Computed values

Ru3Co2 (I4/mmm), +1.2% uniaxial strain along [001]
functional: HSEsol
remark: doubtful
magnetization M: 1.18 μB/atom

tetragonal TiNb₂C₂ (P4/mbm)
functional: PBEsol
computed bandgap energy: 0.00 eV

In3Al2As3Sb2 (Imm2)
functional: r2SCAN
median of the optical transition energies: 3.902 eV

tetragonal Mg₅NiIn (P4/mmm), -1.5% biaxial strain parallel to (001)
functional: PET-OMat-S (machine-learned potential)
cell volume per atom: 20.5 Å3/atom

hexagonal BaLiBi (P6₃/mmc)
functional: GW (G₀W₀@HSE06)
computed bandgap energy: 1.37 eV

tetragonal VCo₃ (I4/mmm)
functional: MACE-MPA-0 (machine-learned potential)
formation energy from the elements: -0.13 eV/atom

TaCr7 (I4/mmm), at 6 GPa
functional: TM
N(E) within ~0.2 eV of EF: 0.602 states/eV per atom

rhombohedral Ba₂PdSe (R3̄m)
functional: MACE-MPA-0 (machine-learned potential)
remark: without LO-TO splitting
ω_max(Γ): 110 cm^-1

trigonal TaWSSe₃ (P3̄m1), at a pressure of 2 GPa
functional: rVV10
N(E) within ~0.4 eV of EF: 0.348 states/eV per atom

tetragonal Sr₂Cu₂MgO₂Se₂ (I4/mmm)
functional: PET-OMat-S (machine-learned potential)
cell volume per atom: 17.1 Å3/atom

trigonal ordered In₀.₅Al₀.₅P₀.₅Sb₀.₅ (P3m1)
functional: HSE06
computed Eg^dir: 0.592 eV

tetragonal ordered Ga₀.₅Al₀.₅P₀.₅Sb₀.₅ (P4̄m2)
functional: r2SCAN
direction-averaged hole mass mh (harmonic mean): 0.193 m_e
modulus of rigidity (Hill average): 42.02 GPa
Young's modulus E in the Hill approximation: 104.7 GPa
elastic constant C11: 132.7 GPa
elastic constant C12: 23.58 GPa

VPtGa (P63/mmc)
functional: HSE06
remark: not the ground state; doubtful
N(E) within ~0.2 eV of EF: 0.585 states/eV per atom

monoclinic ordered Y₃Sc₀.₅Ga₀.₅N₄ (P2/m), -1.5% biaxial strain parallel to (001)
functional: r2SCAN
cell volume per atom: 13.3 Å3/atom

cubic Ag₂HfSO₆ (Fm3̄m), at a pressure of 2.5 GPa
functional: r2SCAN
cell volume per atom: 10.3 Å3/atom

monoclinic Hf₂N₂O (C2/m), +1% biaxial strain parallel to (001)
functional: PBEsol
direction-averaged hole mass mh (harmonic mean): 0.881 m_e
energy relative to the unstrained structure: 2.883 meV/atom
mean in-plane normal stress in the tension-positive convention: 4.114 GPa